Calculated properties

PBEsol on r2SCAN+rVV10 geometries gives a shorted capacitor of tetragonal (P42/nmc) Hf0.5Zr0.5O2 (100) between Pt(110) electrodes (8 cation planes thick, ordered alloy, clamped to the polar phase's lattice, pseudocubic indices, fourfold axis in the plane along the polar phase's long axis, fcc Pt strained to fit the film, abrupt single-domain model) (remark: not checked against measurements; the electrode is strained by up to 5.7%; an electrode reconstructed; an electrode reconstructed in the reference capacitor) a ΔE vs. the same capacitor with a polar film of 28 meV per formula unit and a ΔE_interfaces+field relative to the polar capacitor of -0.30 J/m^2.